Calculations on subsurface interstitial F under the Ni-terminated δ-Ni2Si(100) surface (axes b < a < c, the most weakly bound atom of an adsorbed layer of 9.6 F atoms/nm² (5 per cell), with the others left on the surface, most stable site up to 2.15 Å deep) with rev-vdW-DF2 (remark: the layer reconstructs the surface, and other reconstructions may be lower; a whole plane shifted sideways, so it may depend on the slab's size) yield a vertical offset of F above the highest atoms of the clean substrate of -1.97 Å, a shortest F–Si distance of 1.80 Å, a nearest-neighbor F–F distance between this atom and the rest of the layer of 4.42 Å and a Bader charge on F of -0.87 e.

With r2SCAN, we obtain for the W-Ca pair (W_{Hf}–Ca_{Hf}) in monoclinic hafnium oxide (charge 0, atom: W with 7 O at 1.83 to 2.23 Å, part of the defect) a W Bader charge q (ground state) of 3.03 e.

With r2SCAN+rVV10, we obtain for a shorted capacitor of tetragonal (P4mm) PbZr0.5Ti0.5O3 (001) between TiN(001) electrodes (16 cation planes thick, ending in (Zr,Ti)O2 below and PbO above, ordered alloy, rock-salt TiN strained to fit the film, abrupt single-domain model) (remark: not checked against measurements) a lowest eigenvalue of the in-plane strain tensor of the electrode matched to the film (tension positive) of -5.5 % and an upper principal value of the electrode's lattice-mismatch strain when fitted to the film (positive if stretched) of -5.5 %.

Calculations on an As vacancy near the interface of pseudomorphic In0.5Al0.5As on In0.5Ga0.5As(001) (z = 2.2 Å into In0.5Al0.5As, with z = 0 at interface 1, site surrounded by 2 Al and 2 In nearest neighbours) with r2SCAN (remark: one site in one model; one charge is only metastable; the defect moves or rebonds away from this site; not converged with the cell's size; the same calculation in HSE06 missed its lab check) yield an ε(-1/-3) − E_VBM, In0.5Ga0.5As of 0.94 eV.

With DD-PBE0 on HSE06 geometries, we obtain for Ti at the Zr position (Ti_{Zr}) in monoclinic zirconia [P2_1/c] (charge -1, spin 1/2, about C1 symmetry, nucleus: O with 3 Zr at 2.13 to 2.23 Å and 1 Ti at 2.18 Å, 2.18 Å from the atom with the most spin) an isotropic ¹⁷O hyperfine constant A_iso of 1.56 MHz, an electron–nuclear dipolar coupling constant T for ¹⁷O (A∥ = A_iso + 2T) of -2.10 MHz and an atomic spin population (Voronoi partitioning) of 0.015 electrons.

With DD-PBE0 on HSE06 geometries, we obtain for the N-N pair (N_{O}–N_{O}) in IGZO [P2/m] (Ga and Zn ordered in rows, charge -1, spin 1/2, on the O site with 2 Ga and 2 Zn at a mean 2.03 Å and the O site with 2 Ga and 2 Zn at a mean 2.03 Å, about C1 symmetry, nucleus: Zn with 1 N at 1.98 Å and 3 O at 1.98 to 2.01 Å, 1.98 Å from the atom with the most spin) (remark: the isotropic part lacks core polarization) an isotropic hyperfine coupling constant of ⁶⁷Zn of -23.7 MHz and an axial hyperfine parameter b(⁶⁷Zn) (where A∥ = a + 2b) of -1.38 MHz.

With r2SCAN, we obtain for the H-Cl pair (H_{i}–Cl_{O}) in cuprite cuprous oxide (charge 0, C1 symmetry, local vibrational mode: the highest of 3, mainly a stretch of Cu-H) (remark: the structure may be metastable in r2SCAN; may depend on the cell's size and k-points) a mode kinetic energy fraction on the defect H of 0.99 and a vibration angle of the defect's H atom from a ⟨111⟩ direction of 23 degrees.

Calculations on vacancy-assisted Ta migration in niobium diboride [P6/mmm] (occupying the Nb lattice site, associated with a missing Nb atom) with r2SCAN (remark: not checked against measurements; the ideal crystal is unstable in this method; activation energies built on it missed their lab check) yield a migration barrier within the (001) plane of 6.23 eV, an upper limit on the migration energy for diffusion in all three dimensions of 8.46 eV and an energy of the highest solute–vacancy exchange transition state above the lowest-energy solute–vacancy pair of 6.23 eV.

With r2SCAN+rVV10, we obtain for a surface Si atom (bonded to 4 Ni and Si, and to S of the adsorbate; level with the adsorbate-free surface's top heavy atom) beside reacted BuSH (split into C4H9S (on Si) and H (on Si)) on bare NiSi(010), in the setting Pnma, whose b is the shortest axis (coverage 0.89 per nm²) (remark: the thin slab distorts; the surface is metastable, as it has a lower form; other products may be lower) a d_min(Si–Ni) of 2.25 Å, a length of the longest silicon–nickel bond of 2.37 Å, a r(Si-Si) of 2.47 Å and a substrate–adsorbate bond distance d(Si–S) of 2.30 Å.

Calculations on the reaction Si3H8* → SiH3SiH2* + SiH3* on Si-terminated C54-TiSi2(111) precovered with 1.7 C6H6 per nm² (1.82 nm² cell) with harmonic transition-state theory on rev-vdW-DF2 (remark: this method missed its lab check on clean surfaces' barriers) yield a log10(k_rev/s⁻¹) at 300 °C, per site at unit coverages of 2.7 and a log10(reaction probability per collision from the gas) at 300 °C, site blocking by the layer ignored of -5.1.

With DD-PBE0 on HSE06 geometries, we obtain for the Mg-Be pair (Mg_{C}–Be_{C}) in carbon [Fd-3m] (charge 0, spin 1, about C3v symmetry, nucleus: C with 4 C at 1.49 to 1.55 Å, 1.49 Å from the atom with the most spin, mean of 3 alike) an isotropic ¹³C hyperfine coupling constant of -7.57 MHz, a dipolar ¹³C hyperfine coupling constant T (A∥ = a_iso + 2T) of 0.75 MHz and an atomic spin population (Voronoi partitioning) of -0.002 electrons.

Calculations on the H-Zr pair (H_{i}–Zr_{Si}) in quartz (silica) [P3_221] (most stable geometry for each charge state) with r2SCAN (remark: not checked against measurements) yield a relaxation volume in charge state -1 with the Fermi level at the valence band maximum of 29.6 Å^3, a relaxation volume (charge state -1, electron reservoir at the CBM) of 14.7 Å^3, a slope of defect formation energy vs. (001) biaxial tensile strain, charge state -1, Fermi level at VBM of -111 meV/%, a strain derivative of the defect formation energy for uniaxial stress along [100] (tensile strain positive), charge state -1, EF at the VBM, minimum over defect orientations of -88 meV/% and a maximum strain derivative of the defect formation energy over orientations, uniaxial tension along [100], charge state -1, Fermi level at the VBM of -6 meV/%.

With r2SCAN on r2SCAN+rVV10 geometries, we obtain for one He atom in a-TiSi2O6 (remark: not checked against measurements; a learned potential made the glass; in some cells counted from a lower form of the glass) a 5-cell median of the bottleneck energy on the easiest diffusion path through the glass, relative to the most stable site of 0.30 eV.

With r2SCAN+rVV10, we obtain for a single platinum atom on the (110) face of copper a shortest adatom–Cu bond length at the global-minimum site of 2.45 Å, an adsorption height at the most stable site, measured from the clean surface's topmost atom of 1.21 Å, a Bader partial charge at the energetically preferred site of -0.59 e and a magnitude of the adatom's Hirshfeld magnetic moment (spin only) at the lowest-energy site of 0.00 μB.

With r2SCAN, we obtain for an O atom (bonded to 3 In and 2 Ga; 3.26 Å from the defect) at an O vacancy holding one H (charge -1; as H on metal; the missing O was bonded to 2 In and 2 Ga; nearest metals In at 1.9 Å, Ga at 1.9 Å, Ga at 2.1 Å, In at 2.6 Å and Ga at 3.5 Å) in amorphous ternary oxide containing indium and gallium in a mole ratio of 2 to 1 (remark: not checked against measurements; a learned potential made the glass; metals trap two of the electrons, and in HSE06 such forms are almost never as stable as charge +1; without the cell's charged background, about 0.2 eV higher per unit of positive charge; with the core hole its sign may differ) an initial-state O 1s core-level shift (CLS) from the mean O binding energy in the defect-free film of 0.02 eV and an O 1s BE shift (initial state only, same atom, defective minus pristine) of -0.10 eV.

Calculations on an interstitial F atom just below the stepped (211) surface of iridium (least strongly bound atom of the F adlayer (9.6 nm⁻², 7 per cell), lowest-energy site at a depth of 2.15 to 4.3 Å, other adatoms remaining on the surface) with BEEF-vdW on rescaled rev-vdW-DF2 geometries (remark: the same calculation in rev-vdW-DF2 missed its lab check on pure metals) yield a ΔE relative to on-surface F of 5.84 eV.